| formula | space group | system | theory | average κL at 80 K (BTE, r2SCAN) [W/(m K)] | smallest principal value of the lattice thermal conductivity tensor at 80 K from the Boltzmann transport equation with r²SCAN [W/(m K)] | ratio of largest to smallest principal lattice thermal conductivity at 80 K from the phonon Boltzmann equation at the r²SCAN level | mean relative phonon linewidth at 80 K (BTE, r2SCAN) [%] | wave-like tunneling fraction of the lattice thermal conductivity at 80 K from the Boltzmann transport equation with r2SCAN [%] |
|---|---|---|---|---|---|---|---|---|
| Na3VOS3 | Pnma | temperature: 80 | Boltzmann equation in r2SCAN+rVV10 | 7.44 | 4.77 | 2.10 | 1.04 | 1.57 |